{"formula": "Au2Sn2Sb", "sg": "Cmc2_1", "xc": "PET-OMAD-S (machine-learned potential)", "formation energy [eV/atom]": -0.1}
{"formula": "Hf2MnCo3", "sg": "R-3m", "xc": "r2SCAN meta-GGA", "remark": "doubtful", "volume [Å³/atom]": 14}
{"formula": "AuCu14Zn", "sg": "Amm2", "case": "N_i^{×}, 48-atom supercell", "xc": "HSE06 hybrid DFT", "density of states within about 0.4 eV of the Fermi level [states/eV per atom]": 0.216}
{"formula": "AgNCO", "sg": "Cmcm", "case": "Si_O, 12.5% Si-doped", "xc": "TASK", "net spin moment of the cell [μB]": 1.998, "largest spin moment on one atom [μB]": 0.362}
{"formula": "SnWMoS6", "case": "2D form", "xc": "LAK", "ionization energy [eV]": 6.0}
{"formula": "Y3CBi(100) surface", "sg": "P4/mbm", "case": "10.3 Å slab", "xc": "SG4", "computed band gap [eV]": 0.0}
{"formula": "Au4ZnGe(100) surface", "sg": "Fddd", "case": "9.4 Å slab", "xc": "DFT-LDA", "remark": "doubtful", "density of states within about 0.2 eV of the Fermi level [states/eV per atom]": 0.279}
{"formula": "Ba2ThAg2Se5(010) surface", "sg": "C2/m", "case": "8.7 Å slab", "xc": "r²SCAN+SOC", "remark": "doubtful: it includes the strain energy of another functional's geometry", "surface energy [J/m2]": 0.6}